Within ωB97M-V/C-PCM//B3LYP-D4, Si–O bond cleavage in Si(OSiH$_{3}$)$_{3}$-OH (SiO$_{2}$ cluster model) by two HF molecules in aqueous solution (3 additional explicit water molecules, 1 M preassociated etchant, alternative associative pathway, not the lowest path found) (remark: this method missed its lab check) is found to have a ΔG‡ at 25 °C (maximum rise in G from the reactants or any prior minimum) of 72.6 kJ/mol.

A Zn atom (bonded to 4 O; 3.07 Å from the defect) at interstitial H (charge -1; as a hydroxyl; nearest metals Zn at 2.3 Å, Zn at 2.3 Å, Zn at 2.6 Å, Zn at 2.7 Å and Zn at 2.9 Å) in amorphous indium zinc oxide with an atomic In:Zn ratio of 1:5 was studied in LAK on r2SCAN geometries (remark: such values missed their lab check; a learned potential made the glass; it may ionize in a larger cell; metals trap two of the electrons, and in HSE06 such forms are almost never as stable as charge +1), where its electric quadrupole interaction constant C_Q(⁶⁷Zn) equals 21.7 MHz.

The reaction O-[C3H9Si]* + MoF6 → O-MoF5* + [C3H9Si]F at a full inhibitor layer of (dimethylamino)trimethylsilane (bound by SiMe3(NMe2) + H* → SiC3H9* + C2H7N; 2.7 per nm²), less one molecule per cell, on amorphous Al2O3 with 7.2 OH per nm² (1.11 nm² cell) was studied in rev-vdW-DF2//r2SCAN+rVV10 (remark: not checked against measurements; an unconfirmed saddle; one patch of a glass that a learned potential made; the slab has a lower form), where its transition-state level, with the zero of energy at the separated reactants equals 0.36 eV and its barrier height measured from the adsorbed state equals 1.08 eV.

Within r2SCAN on HSE06 geometries, Fe on In's site in bixbyite In2O3 (space group Ia-3) (charge +1, spin 2, on the In site with 6 O at a mean 2.19 Å, about C2 symmetry, nucleus: In with 6 O at 2.12 to 2.39 Å, 3.85 Å from the atom with the most spin, mean of 2 alike) (remark: the isotropic part lacks core polarization) is found to have an A$_{iso}$(¹¹⁵In) of 4.50 MHz and an anisotropic ¹¹⁵In hyperfine interaction constant b (A∥ = a + 2b) of 0.75 MHz.